Task: estimate the HSE06-D3(BJ)//r²SCAN+rVV10 with a ωB97M-V cluster correction result for the reaction O-Mg(C5H5)* + O3 → O-Mg(C5H5O3)* (oxidant's insertion; following O-H* + MgCp2 → O-Mg(C5H5)* + CpH; the grafted Mg is bonded to one O and one OH of the surface) on α-cristobalite SiO2(101) with 4.9 single silanols per nm² (1.63 nm² cell) (remark: not checked against measurements; a barrierless path may exist; a higher saddle may lie on the way; a spin crossing wasn't calculated; one determinant describes ozone poorly; other bonds change too; the saddle covers only part of the step; the saddle may be that of another motion).
Answer: activation barrier (from the start of the path) 0.53 eV